Calculated properties

Calculations on a surface W atom (bonded to 10 W, and to O of the adsorbate; 0.1 Å above the adsorbate-free surface's top heavy atom) beside reacted W(CO)6 (split into C5O5W (on W) and CO (on W)) on bare W(110) (coverage 0.88 per nm²) with RPBE ΔSCF on r²SCAN+rVV10 geometries (remark: its lab check passed, but had no case like this; other products may be lower) yield a core-level W 4f7/2 binding energy (from the Fermi level, calibrated to one measured line) of 31.39 eV and a core-level W 4f7/2 binding-energy shift (relative to the substrate's own line) of 0.00 eV.